First-principles data

* Li2SnTeO6 in Pnn2: r2SCAN shifted to the HSE06 gap n (E ∥ a, λ = 589 nm) 1.83, refractive index nb at 589 nm 1.90, refractive index nc at 589 nm 1.87
* KRuIrO₆ in #149: r2SCAN shifted to the HSE06 gap n(E ⊥ c) at 589 nm 5.34, refractive index nc at 589 nm 2.20
* YWN₃ in #6: r2SCAN shifted to the HSE06 gap n at 589 nm along the indicatrix axis 43° from the crystallographic c axis 2.72, refractive index nb at 589 nm 3.05, refractive index at 589 nm in a direction 21° from the a axis 3.17
* Rb₃PtO₂ in #58: r2SCAN+rVV10 shifted to the HSE06 gap n (E ∥ a, λ = 589 nm) 1.87, refractive index nb at 589 nm 1.95, refractive index nc at 589 nm 1.86
* RbNTeO₃F₄ in #2: r2SCAN shifted to the HSE06 gap principal refractive index at 589 nm (43° from b) 1.58, n at 589 nm along the indicatrix axis 10° from the crystallographic c axis 1.60, refractive index at 589 nm in a direction 11° from the a axis 1.70
* strontium tantalum oxynitride (SrTaO₂N) in #20: r2SCAN shifted to the HSE06 gap n (E ∥ a, λ = 589 nm) 2.33, refractive index nb at 589 nm 2.71, refractive index nc at 589 nm 2.93
* Cu₂FeSiSe₄ in #121: r2SCAN shifted to the HSE06 gap n(E ⊥ c) at 589 nm 3.08, refractive index nc at 589 nm 3.17
* Ag₂PbMnF₈ in #10: r2SCAN+U shifted to the HSE06 gap refractive index nb at 589 nm 2.03, refractive index at 589 nm nearly normal to the bc plane 2.05, n at 589 nm along the indicatrix axis 4° from the crystallographic c axis 2.17
* C28H24Co2N6O12 in P-1: r2SCAN+rVV10 shifted to the HSE06 gap n at 589 nm along the indicatrix axis 18° from the crystallographic c axis 1.70, principal refractive index at 589 nm (45° from b) 1.78, refractive index at 589 nm in a direction 26° from the a axis 1.97
* CaEu(CN2)Br2 in Cm: r2SCAN shifted to the HSE06 gap n at 589 nm along the indicatrix axis 22° from the crystallographic c axis 1.81, refractive index nb at 589 nm 1.83, refractive index at 589 nm in a direction 15° from the a axis 2.05
* V₂Ru₃Ge₂ in #160: r2SCAN shifted to the HSE06 gap n(E ⊥ c) at 589 nm 6.97, refractive index nc at 589 nm 6.56
* β-LiAsSe₂: r2SCAN shifted to the HSE06 gap refractive index nb at 589 nm 3.16, refractive index at 589 nm in a direction 44° from the a axis 3.16, n at 589 nm along the indicatrix axis 21° from the crystallographic c axis 3.79